Task: estimate the r²SCAN result for Zr substituting for Ti in TiCuSn4 [P4/mcc] (1 in 4).
Answer: density of states within about 0.4 eV of the Fermi energy 0.587 states/eV per atom

Task: estimate the MS-B86bl result for infinite-layer SrCuO2 [P4/mmm].
Answer: density of states within about 0.4 eV of the Fermi energy 0.176 states/eV per atom

Task: estimate the HSE result for a neutral N vacancy (site 2 of 4) in TaNb2N3 [P-3m1] (48-atom cell).
Answer: density of states within about 0.4 eV of the Fermi energy 0.151 states/eV per atom

Q: What does GGA-PBEsol give for a sodium dopant on an aluminum site (NaAl) (site 1 of 3) in MoAl₅ [P6₃22] (1 out of 40)?
A: The density of states within about 0.4 eV of the Fermi energy is 0.249 states/eV per atom.

Q: What does HISS give for a boron dopant on a carbon site (BC) in HfZrCN [I4̄m2] (1 out of 8)?
A: The density of states within about 0.4 eV of the Fermi energy is 0.185 states/eV per atom.

Q: What does HSE give for a neutral vacancy on the zirconium sublattice (VZr) (site 1 of 2) in Zr₂Ta₂WC₅ [Cm] (30 atoms/cell)?
A: The density of states within about 0.4 eV of the Fermi energy is 0.169 states/eV per atom.

Q: What does HSE give for As substituting for Ni in Ni [Fm-3m] (1 in 27) (remark: doubtful: the cells may be in different spin or electronic states, so their differences needn't come from the stated change)?
A: The density of states within about 0.4 eV of the Fermi energy is 0.425 states/eV per atom, the electron spin polarization in an energy window around EF is -43.62 %, the net μ_spin per cell is 22.15 Bohr magnetons and the maximum local spin moment is 0.971 Bohr magnetons.

Q: What does r²SCAN+rVV10+SOC give for TaNbRu₅Co [P4/mmm]?
A: The density of states within about 0.4 eV of the Fermi energy is 1.050 states/eV per atom.

Task: estimate the GGA-PBEsol result for a neutral V-on-Pd antisite (site 1 of 4) in Hf2VPd9 [P4/mmm] (24-atom cell).
Answer: density of states within about 0.4 eV of the Fermi energy 0.588 states/eV per atom, electron spin polarization in an energy window around EF 25.05 % and maximum local spin moment 0.986 Bohr magnetons

Q: What does r²SCAN give for a chlorine dopant on a nitrogen site (ClN) in Hf₂Zr₂CN [Cmmm] (1 out of 4)?
A: The density of states within about 0.4 eV of the Fermi energy is 0.455 states/eV per atom.

Q: What does r²SCAN give for Ca2MgAu3Al4 [C222]?
A: The density of states within about 0.4 eV of the Fermi energy is 0.467 states/eV per atom.

Q: What does HSE give for a neutral native lead interstitial (Pbᵢ) in PtPbAsO₆ [P312] (27 atoms/cell) (remark: doubtful: a missing or small moment may come from starting with too little spin, or none)?
A: The density of states within about 0.4 eV of the Fermi energy is 0.188 states/eV per atom.

Task: estimate the HSE03 result for Mo₁₂Ir₂PtAl [Pmm2].
Answer: density of states within about 0.4 eV of the Fermi energy 0.756 states/eV per atom

Q: What does GGA-PBEsol give for a neutral Pd vacancy in Fe2RhPd [P4/mmm] (32-atom cell)?
A: The density of states within about 0.4 eV of the Fermi energy is 0.922 states/eV per atom, the net μ_spin per cell is 0.000 Bohr magnetons and the maximum local spin moment is 2.902 Bohr magnetons.

Task: estimate the GGA-PBEsol result for a neutral native tin interstitial (Snᵢ) in V₂SnO₆ [P3̄1m] (27 atoms/cell).
Answer: density of states within about 0.4 eV of the Fermi energy 0.416 states/eV per atom, electron spin polarization in an energy window around EF 12.60 %, net μ_spin per cell 2.105 Bohr magnetons and maximum local spin moment 0.281 Bohr magnetons

Q: What does HSE give for Mg₃YPd₄ [P4/mmm]?
A: The density of states within about 0.4 eV of the Fermi energy is 0.302 states/eV per atom.